Simulation summary

We ran r2SCAN on TiSe (P-6m2) and found that its bulk elastic modulus is 123 GPa.